Simulation summary

r²SCAN gives Lu<sub>3</sub>C<sub>2</sub> (lutetium carbide) [C2/m] (remark: the magnetic order is undecided) a largest atom-resolved magnetic moment of 0.10 Bohr magnetons, a J<sub>s</sub> of 0.12 T and a Fermi-level spin polarization magnitude of 54 %.
r²SCAN predicts that TiB2O5 [Pbcn] has a net magnetic moment μ of 0.00 μB per atom.
r²SCAN+rVV10 gives half-Heusler YPdSb a K<sub>0</sub> of 99 GPa.
HSE gives H10 Mg1 Rb2 Si2 Zn2 [P-1] a calculated electronic band gap of 4.26 eV.
r²SCAN predicts that MnFeAl<sub>4</sub> intermetallic [P4/mmm] (nonmagnetic calculation) has a K<sub>0</sub> of 159 GPa.
r²SCAN gives ReZn<sub>5</sub>Al intermetallic [Immm] a formation energy of -0.09 eV per atom.
GGA-PBEsol predicts that CuNb4S8 [F-43m] has a K<sub>0</sub> of 91 GPa.
RPBE predicts that the (0001) surface of La4N2F [R-3m] has a RPBE adsorption energy of N of -1.11 eV.
the study of adsorption in HSE06+D4 (starting from r²SCAN's structures) gives the (110) facet of Ga2 O8 Sb1 Ta1 [P2/c] an energy change on hydrogen adsorption using the HSE06 hybrid functional with Grimme's D4 dispersion of -1.48 eV.
r²SCAN+rVV10 predicts that LiAlTe2 [R3] has a shear modulus G of 5 GPa and a Young's modulus E of 14 GPa.
When La3NbO7 (phase not stated) is measured, the band gap is 3.9 eV (powder). HSE gives weberite-type La<sub>3</sub>NbO<sub>7</sub> [Pnma] a calculated electronic band gap of 4.48 eV.
HSE predicts that Au2TeBr6 [R-3] has a calculated electronic band gap of 2.11 eV.
r²SCAN+U gives As16 Ba7 Cu1 Fe8 O44 [Pm] (remark: the magnetic order is undecided) a largest atom-resolved magnetic moment of 3.73 Bohr magnetons, a J<sub>s</sub> of 0.01 T and an E(lowest non-FM order) − E(FM) of -157 meV per magnetic atom.
r²SCAN+U gives La10Zn6O21 [Fmm2] a K<sub>0</sub> of 126 GPa.
r²SCAN gives Ge1 Si4 Th2 Y1 [Amm2] a D<sub>calc</sub> of 7.07 g/cm3, a decomposition energy ΔE<sub>d</sub> (compound minus competing phases) of 57 meV/atom, a cohesive energy of 5.48 eV per atom and a total density of states (TDOS) at E<sub>F</sub> of 0.62 per eV per atom.
r²SCAN+U gives Ca<sub>7</sub>Cu<sub>8</sub>NiO<sub>16</sub> (calcium copper nickel oxide) [Amm2] an atomic volume of 11.6 Å³/atom.
r²SCAN+rVV10 predicts that the (001) surface of Ca4P2O [I4/mmm] has a VBM depth below vacuum of 3.54 eV.
r²SCAN with independent particles and HSE06's gap, at 589 nm gives wadsleyite (Mg<sub>2</sub>SiO<sub>4</sub>) (gap: HSE06, wavelength: 589, thickness: 500) a real part of the refractive index at 589 nm (provided the direct gap exceeds the photon energy) of 1.67 and a refractive-index anisotropy Δn at 589 nm (when below the direct energy gap) of 0.010.
r²SCAN+rVV10 predicts that LiZnSnSbO6 [R3] has an energy separation to the next conduction band at the CBM of 4.39 eV, a minimum energy spacing between the highest and second-highest valence bands near the band edge of 0.00 eV, a smallest principal effective mass of holes of 3.12 m0, a m<sub>h</sub>* along the heaviest direction of 4.08 m0, a depth of the highest opposite-spin valence state below the valence band maximum of 0.00 eV and a splitting between the top two valence bands at the VBM of 0.15 eV.
r²SCAN gives the (111) facet of Y<sub>2</sub>GaSn intermetallic [P2<sub>1</sub>/m] an E<sub>vac</sub> − E<sub>F</sub> of 3.81 eV.
r²SCAN+U+rVV10 predicts that the (30-1) surface of Cu2O [P21/m] has a specific surface energy of 0.99 J m⁻².
r²SCAN+rVV10 predicts that Ag1 In3 Sb2 Te2 [P-4m2] has a formation energy of -0.26 eV per atom.
DD-RSH-CAM gives F6 Ge1 Sn2 [P-1] a calculated band gap energy E<sub>g</sub> from DD-RSH-CAM of 5.74 eV.
r²SCAN predicts that Ti16Ni48C [Fm-3m] (no spin) has a formation energy of -0.40 eV per atom.
r²SCAN gives Ca<sub>4</sub>Ni<sub>3</sub>O<sub>10</sub> (calcium nickel oxide) [Pbca] a D<sub>calc</sub> of 4.58 g/cm3, a decomposition energy ΔE<sub>d</sub> (compound minus competing phases) of 73 meV/atom and a cohesive energy of 4.99 eV per atom.
r²SCAN predicts that La2AuSi2 [C2/m] has a net magnetic moment μ of 0.00 μB per atom.
r²SCAN+rVV10 predicts that the (210) facet of LiRh<sub>8</sub>CuIn<sub>10</sub> intermetallic [P4/m] has a specific surface energy of 1.31 J m⁻².
r²SCAN predicts that Y<sub>4</sub>Ir<sub>3</sub>TaO<sub>14</sub> (yttrium iridium tantalum oxide) [R-3m] has a K<sub>0</sub> of 210 GPa.
r²SCAN predicts that Rb<sub>3</sub>AlO<sub>3</sub> (rubidium aluminum oxide) [C2/m] has an atomic volume of 19.4 Å³/atom.
r²SCAN gives Ca1 O28 Si8 Tc1 Y6 [P1] a formation energy of -3.28 eV per atom.
r²SCANh gives Ag4 In2 Mg13 Pb1 Te20 [I-4] an atomic volume of 33.8 Å³/atom.
r²SCAN+D4 gives Li4Pt(C6H4O2N)(C6H4O3N)3·4H2O [P1] a D<sub>calc</sub> of 2.02 g/cm3.